{"compound": "cubic Ni4ScSb", "space_group": "F-43m", "method": "r²SCAN", "magnetization M [μB/atom]": 0.14}
{"compound": "cubic RbCsSe", "space_group": "F-43m", "method": "r²SCAN+rVV10", "calculated band gap [eV]": 2.05}